Simulation summary

crystal & system & functional & remark & result \\
\hline
excess Ir atom in non-crystalline La2Hf2O7 & charge state q = +1, electron chemical potential at midgap, average over the cells' most stable sites & r2SCAN & not checked against measurements; a learned potential made the glass & heat of solution relative to bulk Ir 2.62 eV; solution energy (atomic Ir reference) -4.48 eV \\
oxygen vacancy near the a-Y2O3/a-SiO2 interface & 1.3 Å into the amorphous Y2O3 from interface 1, total charge 0, reaction: among the atoms of the O vacancy + H2, a step that breaks Y-O, Y-H, Y-O and Y-H and forms Y-H, Y-O, Y-H and Y-H & HISS + transition-state theory with a kT/h prefactor & one path at one site in one model; a more direct path may be much lower; an end point may not be fully relaxed; more than one step, with one saddle converged; the path dips below its end; not checked against measurements & decadic logarithm of the ZPVE-corrected rate constant of the reverse reaction in s⁻¹ at 125 °C -3.5; decadic logarithm of the ZPVE-corrected rate constant of the reverse reaction in s⁻¹ at 400 °C 3.4 \\